## C₁₂H₁₀N₄O₃ (P-1)
r2SCAN+rVV10 results
theoretical minimum direct band gap: 2.10 eV

## La4RhIr2 (C2/m)
r2SCAN results
electronic density of states at the Fermi level N(EF): 0.58 per eV per atom